Computed values

When Zn$_{4}$HgTe$_{5}$ [R3m, no. 160] (at the lattice parameters of Cd$_{4}$HgTe$_{5}$) is calculated with PBEsol, the lowest optical phonon at the zone centre (negative if imaginary) is 23.62 cm⁻¹.
We ran SevenNet-l3i5 (machine-learned potential) on Mn$_{4}$AlC [I422, no. 97] and found that its volume is 10.4 Å³/atom.
We ran HSE06 on Cu5Sn [R32] and found that its formation energy is -0.02 eV/atom.
We ran HSE06 on NbVN$_{2}$ [P$\bar{6}$, no. 174] and found that its calculated band gap is 0.00 eV.
When zinc monoselenide (uniaxial [001] strain of -3%) is calculated with r²SCAN+D3(BJ)-ATM, the calculated band gap is 1.85 eV. In the lab, unstrained ZnSe (F-43m) shows a band gap of 2.71 eV (direct).
When La$_{5}$SbP$_{4}$ [Immm, no. 71] is calculated with MACE-MPA-0 (machine-learned potential), the lowest optical phonon at the zone centre (negative if imaginary) is 60.39 cm⁻¹.
When Cs$_{2}$FCl [R$\bar{3}$m, no. 166] is calculated with PBEsol (remark: doubtful), the hole mass (harmonic mean over directions) is 2.418 m_e.
When ZrTi$_{2}$Ni$_{3}$Si$_{3}$ [P3m1, no. 156] is calculated with LDA (remark: doubtful: it includes the strain energy of another functional's geometry), the formation energy is -0.85 eV/atom.
When ZnHg$_{3}$S$_{2}$Te$_{2}$ [R3m, no. 160] is calculated with PBEsol, the bulk modulus is 51 GPa.
When BaLuO$_{6}$Br [P312, no. 149] (at a pressure of 9 GPa) is calculated with PBEsol, the volume is 14.0 Å³/atom.
When AlB2N2P [I-4m2] (+1.5% uniaxial strain along [001]) is calculated with MS2, the volume is 9.4 Å³/atom.
When sinoite (disilicon dinitride oxide) (strained +2.25% in shear between [001] and [100]) is calculated with MS-PBEl, the calculated smallest direct gap is 5.536 eV.
When KTl$_{2}$TaO$_{4}$ [Cm, no. 8] (ε$_{biax}$ = -0.5% in the (001) plane) is calculated with PBEsol, the lowest optical phonon at the zone centre (negative if imaginary) is 22.64 cm⁻¹, the mean electronic relative permittivity is 4.213 and the long-wavelength refractive index (mean over directions) is 2.053.
We ran PBEsol on TiZnIn2 [P4/mmm] and found that its bulk modulus is 96 GPa.
We ran r²SCAN0 on MgTl$_{2}$SiSe$_{4}$ [I$\bar{4}$2m, no. 121] (at the lattice parameters of MgTl$_{2}$SiTe$_{4}$) and found that its calculated smallest direct gap is 2.429 eV.
When KLaTe2 [R3m] is calculated with r2SCAN, the calculated band gap is 2.05 eV.
When Mg$_{2}$SeTe [I$\bar{4}$2d, no. 122] (ε$_{biax}$ = -1.2% in the (001) plane) is calculated with MACE-MPA-0 (machine-learned potential), the energy relative to the unstrained cell is 1.179 meV/atom and the mean in-plane stress, positive in tension is -0.526 GPa.
When Mg$_{5}$S$_{3}$SeTe [Imm2, no. 44] (strained +2.25% in shear between [100] and [010]) is calculated with MS0, the energy relative to the unstrained cell is 0.527 meV/atom and the shear stress is 0.297 GPa.
We ran vdW-DF-cx on MgZn$_{3}$Se$_{2}$Te$_{2}$ [P3m1, no. 156] (ε$_{biax}$ = -3.6% in the (0001) plane) and found that its calculated smallest direct gap is 0.566 eV.
When BaSrAl4 [F-43m] is calculated with HSE06, the density of states within about 0.2 eV of the Fermi level is 0.447 states/eV per atom.
When Al2B3N5 [I-4m2] (-1% biaxial strain in the (100) plane) is calculated with PBEsol, the calculated smallest direct gap is 2.997 eV.
We ran rVV10 on Sn2PbGeSe8 [P2/m] (remark: doubtful: the cell and its end members may not have kept one structure) and found that its energy of mixing from Sn3GeSe8 and Pb3GeSe8 in the P2/m structure is 21.52 meV/atom.
When RbKZnSn [P21/m] (+3.6% biaxial strain in the (001) plane) is calculated with HSE06, the energy relative to the unstrained cell is 4.156 meV/atom and the mean in-plane stress, positive in tension is 0.476 GPa.
When BaSrCa$_{2}$O$_{2}$Se$_{2}$ [P3m1, no. 156] is calculated with PBEsol, the calculated smallest direct gap is 2.620 eV.